Computed values

formula	space group	system	theory	result
PdS2Br6	P-1	at 4 GPa	GLLB-SC	m_e* 0.49 mₑ
orthorhombic ZnP2 (zinc diphosphide)	Pna2_1	5 GPa	GGA-PBEsol	m_e* 0.46 mₑ
monoclinic BiNa2S2ScSe2	P2/m	ε_biax = +1% in the (001) plane	SevenNet-0+D3(BJ) (machine-learned potential)	strain energy 1.211 meV per atom; average in-plane normal stress (+ tensile, − compressive) 0.837 GPa
tetragonal Co5MoRhTa	P4/mmm	-	GGA-PBEsol	bulk modulus B 284 GPa